Computed values

DFT (PBE) gives a boron-on-carbon substitution in C1 Mo1 N1 Nb1 (space group P3m1) (1-in-9 replacement) a lattice constant a of 2.973 Å, a unit cell dimension c of 5.521 Å, a ⟨dNN⟩ (dopant site, 6-fold coordination) of 2.209 Å and a lattice volume change on a per-atom basis of 0.429 %.
DFT (PBE) gives Al3 B8 Mg1 (space group P6/mmm) a lattice constant a of 3.025 Å and a unit cell dimension c of 13.31 Å.
DFT (PBE) predicts that a freestanding sheet of H1 Li1 O1 has a lattice constant a of 3.571 Å and an out-of-plane distance between the outermost atoms of 3.622 Å.
DFT (PBE) predicts that a bismuth-on-titanium substitution in N1 Ti1 (1-in-16 replacement) has a lattice constant a of 4.318 Å, a ⟨dNN⟩ (dopant site, 6-fold coordination) of 2.291 Å and a lattice volume change on a per-atom basis of 5.053 %.